Simulation summary

At the r²SCAN level, Zn13Li [Fm-3c] shows a DOS at the Fermi level of 0.10 per eV per atom.